Computed values

| Compound | Space group | Functional | Result |
|---|---|---|---|
| tetragonal CuZnO₂ | P4/mmm | DFT (PBE) | density of states within about 0.2 eV of the Fermi level 0.384 states/eV per atom; mean Fermi velocity 4.479 10⁵ m/s |
| tetragonal ordered Hf₀.₅Ti₀.₅N | P4/mmm | DFT (PBE) | density of states within about 0.2 eV of the Fermi level 0.415 states/eV per atom; mean Fermi velocity 7.323 10⁵ m/s; shear modulus (Hill average) 171.0 GPa; Young's modulus (Hill average) 423.3 GPa; elastic constant C11 493.1 GPa; elastic constant C12 201.4 GPa |